First-principles data

a regular Zn-O bond near the interface of amorphous SiO2 on amorphous InGaZnO4, 0.6 Å into the amorphous SiO2 from interface 1, total charge 0, reaction: among the atoms of Zn-O + NH3, a step that breaks In-O, In-O, Zn-O, Zn-O, Zn-O, Si-N and N-H and forms In-O, Zn-N, Zn-O, Zn-N and O-H / r2SCAN (remark: one path at one site in one model; a more direct path may be much lower; may include a change elsewhere in the stack; not checked against measurements) / ΔETS vs. neutral site + NH₃(g): 3.41 eV
the reaction cyclo[CH(O)CH2CH2CHCHCH]* → chd* + O* on Ru(10-11), chd: 1,3-cyclohexadiene / rev-vdW-DF2 (remark: this method missed its lab check) / activation energy from the adsorbed reactant: 0.49 eV